First-principles data

## UIn3 in Pm-3m, Ga_In center, 1 out of 24
DFT (PBEsol) results
ΔE_sub: -0.09 eV

## HfPdZn4 in P6/mmm, Cd substituting for Zn, 1 in 24
HSE06 hybrid DFT results
ΔE_sub: 0.54 eV

## Hf2Si in I4/mcm, Al substituting for Si, 1 in 8
r2SCAN meta-GGA results
ΔE_sub: 1.35 eV

## VPt3 in Pm-3m, Sc substituting for Pt, 1 in 24
SOGGA results
remark: doubtful: it includes the strain energy of another functional's geometry
ΔE_sub: -0.89 eV

## rubidium triiodide in Pnma, Cs_Rb center, 1 out of 8
PET-OMat-S (machine-learned potential) results
ΔE_sub: -0.20 eV

## ZrTaCSn in P-3m1, O_C center (next to 6 Zr), 1 out of 8
HSE06 hybrid DFT results
ΔE_sub: -2.37 eV

## LaPdPb in P31m, Sn_Pb center, 1 out of 9
PET-OMat-S (machine-learned potential) results
ΔE_sub: -0.52 eV

## spinel magnesium orthogermanate, Cd_Ge center, 1 out of 8
DFT (PBEsol) results
ΔE_sub: 6.49 eV